## polar orthorhombic (Pca21) ZrO2 with Ti on 6.25% of the cation sites, (001) film at -3% biaxial strain, one quasi-random Zr30Ti2O64 cell, single domain, axis 1 the long one and 3 along the polarization as counted from fluorite
DFT-PBEsol results
remark: not checked against measurements; functionals disagree widely
piezoelectric constant e33: -0.44 C/m²

## Ca/Hf co-substituted wurtzite AlN with cation-site fractions of 16.7% Ca and 16.7% Hf, (0001) film, -1% biaxial strain, one Al32Ca8Hf8N48 SQS, single-domain
DFT-r2SCAN results
remark: not checked against measurements
piezoelectric constant e33: 1.42 C/m²
piezoelectric constant e31: -0.79 C/m²
piezoelectric constant e15: -0.38 C/m²
piezoelectric constant e31,f of a clamped film: -1.47 C/m²